At the r²SCAN+rVV10 level, a surface N atom (bonded to 2 Si, and to Si of the adsorbate; 0.3 Å below the adsorbate-free surface's top heavy atom) beside intact adsorbed SiHCl3 on bare β-Si3N4(0001) (coverage 0.67 per nm²) (remark: the surface is metastable, as it has a lower form; at best metastable, as a reacted form is lower) shows a shortest N–Si bond length of 1.73 Å, a distance from N to its farthest bonded Si neighbor of 1.77 Å and an interatomic distance of the N-Si bond (substrate to adsorbate) of 1.70 Å.